Crystal & Symmetry & System & Method & Result \\
\hline
Zr₂ON₂ & No. 1 & neutral v_Zr defect, Wyckoff 1a, (x, y, z) = (0.0, 0.5, 0.49), Zr-rich chemical potentials & DFT (r2SCAN) & energy of formation with atoms fixed at their unrelaxed positions 13.87 eV; Δμ_tot 2 μB \\
orthorhombic Ti₃Sn (010) & - & Ti termination above Sn & DFT (r2SCAN) & γ_surf 1.52 J/m2 \\
Ba₃V₁.₈Nb₀.₂O₈ & No. 166 & chemically disordered alloy & hybrid DFT (HSE06) & theoretical E_gap with SO coupling 5.40 eV; theoretical smallest direct gap 5.62 eV; theoretical Eg bowing factor 0.98 eV \\
dicobalt boride (Co₂B) & No. 70 & (010) face, Co termination above Co₂B₂ & DFT (r2SCAN) & outward displacement of the outermost Co atoms relative to the slab centre -0.17 angstrom \\
strontium metaborate (SrB₂O₄) & No. 60 & v_O defect, 8d site (0.09, 0.24, 0.59) & r2SCAN with HSE06 band edges & trap level Et − Ev (0/2+) 3.54 eV; trap depth Ec − Et (0/2+) 3.29 eV; trap level Et − Ev (-/0) 6.57 eV; trap depth Ec − Et (-/0) 0.26 eV \\
NbNiGe (210) & No. 62 & Ge termination above Nb & DFT (r2SCAN) & direction-averaged surface stress (tensile positive) 3.1 N/m \\
Cu2S & P43212 & N on S's site, in the growth that favours it most & r2SCAN with HSE06 band edges & ΔHf (EF = E_VBM + Eg/2) 3.12 eV \\
indium phosphide (InP) & - & Ru_In defect & r2SCAN+rVV10 with HSE06 band edges & trap level Et − Ev (0/+) 0.79 eV; trap depth Ec − Et (0/+) 0.63 eV; trap level Et − Ev (-/0) 1.28 eV; trap depth Ec − Et (-/0) 0.14 eV \\
Co₂AuGe₄ (0001) & No. 166 & Ge termination above Co & DFT (r2SCAN) & outward displacement of the outermost Ge atoms relative to the slab centre -0.13 angstrom \\
Ga₃AlP₄ & No. 121 & P_Al defect, at the defect's most favorable μ limit & r2SCAN with HSE06 band edges & E_form at the VBM (q = +2) -0.41 eV; E_form at the VBM (q = +1) 0.68 eV; E_form at the VBM (q = 0) 2.07 eV; E_form at the VBM (q = -1) 4.09 eV; E_form at the VBM (q = -2) 6.56 eV; E_form at the VBM (q = -3) 9.66 eV \\
LaOs4B4 & P42/n & (100) surface, ending in half a plane of La over Os & DFT (r2SCAN) & E_vac − EF 3.36 eV \\
SrSnSi₃O₉ & No. 188 & P_Si defect & r2SCAN with HSE06 band edges & number of unpaired electrons (q = +1) 0.00; number of unpaired electrons (q = 0) 1; number of unpaired electrons (q = -1) 0.00 \\
LiBeSb & P63mc & (10-10) surface, ending in half a plane of Li over BeSb & DFT (r2SCAN) & outward displacement of the outermost Li atoms relative to the slab centre -0.31 angstrom \\
Sr₆FeIr₂O₁₂ & No. 12 & - & DFT (r2SCAN) & μ_Fe 3.80 μB; μ_Ir 0.73 μB \\
Rb₂In₂(Te₄O₁₀)(TeO₃)₂ & No. 2 & Oᵢ defect & hybrid DFT (HSE06) & trap level Et − Ev (0/2+) 0.99 eV; trap depth Ec − Et (0/2+) 3.32 eV; trap level Et − Ev (-/0) 1.84 eV; trap depth Ec − Et (-/0) 2.47 eV; trap level Et − Ev (2-/-) 2.34 eV; trap depth Ec − Et (2-/-) 1.97 eV \\
GeSe2F5 & C2/m & (010) surface, ending in GeSe2F5 over GeSe2F5 & r2SCAN+rVV10 & direction-averaged surface stress (tensile positive) -0.2 N/m \\